Calculated properties

## W(110) (clean surface), S atom (in CH3O2S; bonded to 2 O and C, and to W of the surface) of reacted MeSO3H (split into CH3O2S (on W) and OH (on W)), adsorbed at an areal density of 0.88/nm²
r2SCAN on r2SCAN+rVV10 geometries results
remark: other products may be lower
S Bader charge (ground state): 1.66 e
Bader charge on core-ionised S, counting the hole's positive charge: 0.98 e
change in adsorbate Bader electron population from the ground state to the core-hole state (overestimates electron transfer): 0.79